{"formula": "Pd3 Pt2 Y1", "sg": "R-3m", "xc": "PET-OMAD-S (machine-learned potential)", "lowest Γ-point phonon frequency excluding acoustic modes (imaginary reported as negative) [cm⁻¹]": 73.86}
{"formula": "Hg1 S2 Sn1", "sg": "P-1", "xc": "SevenNet-0 (machine-learned potential)", "remark": "doubtful", "lowest Γ-point phonon frequency excluding acoustic modes (imaginary reported as negative) [cm⁻¹]": -53.50}
{"formula": "Ca1 Cl1 Cs2 I3", "sg": "Immm", "xc": "SevenNet-l3i5 (machine-learned potential)", "lowest Γ-point phonon frequency excluding acoustic modes (imaginary reported as negative) [cm⁻¹]": 13.30}
{"formula": "Mn5 Nb4 Zr1", "sg": "P4/mmm", "xc": "MACE-MPA-0 (machine-learned potential)", "lowest Γ-point phonon frequency excluding acoustic modes (imaginary reported as negative) [cm⁻¹]": 53.81}
{"formula": "Mg1 Pt2 Y1", "sg": "Fm-3m", "xc": "SevenNet-l3i5 (machine-learned potential)", "lowest Γ-point phonon frequency excluding acoustic modes (imaginary reported as negative) [cm⁻¹]": 54.48}
{"formula": "Hf2 Se6 Ta1", "sg": "C2/m", "xc": "rVV10", "lowest Γ-point phonon frequency excluding acoustic modes (imaginary reported as negative) [cm⁻¹]": 47.86}
{"formula": "As1 Cd1 Ge1 P1", "sg": "Cc", "xc": "SevenNet-0 (machine-learned potential)", "lowest Γ-point phonon frequency excluding acoustic modes (imaginary reported as negative) [cm⁻¹]": 44.06}
{"formula": "Co2 Ge1 Sn1", "sg": "P21/c", "xc": "PET-OMat-S (machine-learned potential)", "lowest Γ-point phonon frequency excluding acoustic modes (imaginary reported as negative) [cm⁻¹]": 84.08}
{"formula": "Te2As2Se", "sg": "R-3m", "xc": "rVV10", "lowest Γ-point phonon frequency excluding acoustic modes (imaginary reported as negative) [cm⁻¹]": 37.92}
{"formula": "La2 Zn2 Zr3", "sg": "R3m", "xc": "MACE-MPA-0 (machine-learned potential)", "lowest Γ-point phonon frequency excluding acoustic modes (imaginary reported as negative) [cm⁻¹]": 46.11}
{"formula": "WCoPt2", "sg": "I4/mmm", "xc": "EAM (force field)", "lowest Γ-point phonon frequency excluding acoustic modes (imaginary reported as negative) [cm⁻¹]": 102.6}
{"formula": "CrSeBr", "sg": "P3m1", "xc": "rVV10", "lowest Γ-point phonon frequency excluding acoustic modes (imaginary reported as negative) [cm⁻¹]": 112.5}
{"formula": "MnFe2CoNi2", "sg": "P4/mmm", "xc": "MEAM (force field)", "lowest Γ-point phonon frequency excluding acoustic modes (imaginary reported as negative) [cm⁻¹]": 81.13}
{"formula": "Co6 Ni1 Ti5", "sg": "Immm", "xc": "DFT (PBEsol)", "lowest Γ-point phonon frequency excluding acoustic modes (imaginary reported as negative) [cm⁻¹]": 115.0}
{"formula": "C2 In1 Sn1 Y4", "sg": "P-6m2", "xc": "PET-OMAD-S (machine-learned potential)", "lowest Γ-point phonon frequency excluding acoustic modes (imaginary reported as negative) [cm⁻¹]": 43.05}
{"formula": "In1 Pd7 Sb2", "sg": "I4/mmm", "xc": "PET-MAD-S 1.6 (machine-learned potential)", "lowest Γ-point phonon frequency excluding acoustic modes (imaginary reported as negative) [cm⁻¹]": 64.58}
{"formula": "Ag1 Ni1 Pt2", "sg": "P4/mmm", "xc": "MACE-MPA-0 (machine-learned potential)", "lowest Γ-point phonon frequency excluding acoustic modes (imaginary reported as negative) [cm⁻¹]": 68.45}
{"formula": "Ga2 In3 P1 Sb4", "sg": "R3m", "xc": "MACE-MPA-0 (machine-learned potential)", "lowest Γ-point phonon frequency excluding acoustic modes (imaginary reported as negative) [cm⁻¹]": 27.88}
{"formula": "ZrTa2C", "sg": "Cmmm", "xc": "DFT (PBEsol)", "lowest Γ-point phonon frequency excluding acoustic modes (imaginary reported as negative) [cm⁻¹]": 111.4}
{"formula": "ZrVAg", "sg": "P4/nmm", "xc": "DFT (PBEsol)", "lowest Γ-point phonon frequency excluding acoustic modes (imaginary reported as negative) [cm⁻¹]": 65.99}
{"formula": "Cr1 Ge1 Ta1", "sg": "P-62m", "xc": "DFT (r2SCAN)", "lowest Γ-point phonon frequency excluding acoustic modes (imaginary reported as negative) [cm⁻¹]": 87.25}
{"formula": "Fe8 Ni1", "sg": "I4/mmm", "xc": "EAM (force field)", "lowest Γ-point phonon frequency excluding acoustic modes (imaginary reported as negative) [cm⁻¹]": 88.78}
{"formula": "Hf2 S1 Se3", "sg": "Pmn21", "xc": "rVV10", "lowest Γ-point phonon frequency excluding acoustic modes (imaginary reported as negative) [cm⁻¹]": 16.66}
{"formula": "La1 Sb6 Y5", "sg": "C2/m", "xc": "DFT (PBEsol)", "lowest Γ-point phonon frequency excluding acoustic modes (imaginary reported as negative) [cm⁻¹]": 68.55}
{"formula": "Sr2ZnPAs", "sg": "P21/m", "xc": "PET-MAD-S 1.6 (machine-learned potential)", "lowest Γ-point phonon frequency excluding acoustic modes (imaginary reported as negative) [cm⁻¹]": 54.77}
{"formula": "Ti8Nb", "sg": "I4/mmm", "xc": "DFT (PBEsol)", "lowest Γ-point phonon frequency excluding acoustic modes (imaginary reported as negative) [cm⁻¹]": 115.0}
{"formula": "La1 Pd2 Rh1 Sn3 Y2", "sg": "Amm2", "xc": "PET-OMat-S (machine-learned potential)", "lowest Γ-point phonon frequency excluding acoustic modes (imaginary reported as negative) [cm⁻¹]": 87.33}
{"formula": "Ta5Nb4Ru", "sg": "P4/mmm", "xc": "DFT (PBEsol)", "lowest Γ-point phonon frequency excluding acoustic modes (imaginary reported as negative) [cm⁻¹]": 43.15}
{"formula": "Au3 Hf2", "sg": "I4/mmm", "xc": "DFT (PBEsol)", "lowest Γ-point phonon frequency excluding acoustic modes (imaginary reported as negative) [cm⁻¹]": 47.19}
{"formula": "Au1 Ba1 Mg2 Zn1", "sg": "I4mm", "xc": "DFT (PBEsol)", "lowest Γ-point phonon frequency excluding acoustic modes (imaginary reported as negative) [cm⁻¹]": 72.52}
{"formula": "In3 Rh1 Sn2 Sr3", "sg": "P-62m", "xc": "DFT (PBEsol)", "lowest Γ-point phonon frequency excluding acoustic modes (imaginary reported as negative) [cm⁻¹]": 69.78}
{"formula": "V4W3Cr", "sg": "P4/mmm", "xc": "SevenNet-l3i5 (machine-learned potential)", "lowest Γ-point phonon frequency excluding acoustic modes (imaginary reported as negative) [cm⁻¹]": 54.76}